When interstitial W in 4H-SiC (P63mc) is calculated with G0W0 from r2SCAN + r2SCAN relaxation energies (remark: a lower state may be missing; spin-orbit coupling matters here, and is left out; less sure for a partly filled d or f shell; an unsure finite-size correction; the host's gap may be too narrow; not converged with the cell's size; not checked against measurements), the triple donor level (3+/2+) above E_v is 0.72 eV.
We ran r2SCAN+rVV10 + spin-orbit coupling on an isolated Ti adatom on a free-standing β-As monolayer (remark: such values missed their lab check) and found that its acceptor ionization energy (0/-) is 1.69 eV, its acceptor level (0/-) below E_c is 0.10 eV and its vacuum-aligned ε(0/-1) is -3.85 eV.